We ran the study of doping limits (r2SCAN+rVV10, against HSE06's band edges) on YKTe₂ (#166) and found that its p-type Fermi-level pinning energy above the valence-band maximum is -0.31 eV and its upper limit of the Fermi level under n-type doping, measured down from the CBM is -0.77 eV.

When defect chalcopyrite ZnGa2Se4 (I-4) is calculated with the study of doping limits (r2SCAN+rVV10, against HSE06's band edges), the p-type Fermi-level pinning energy above the valence-band maximum is 0.64 eV and the upper limit of the Fermi level under n-type doping, measured down from the CBM is 0.52 eV.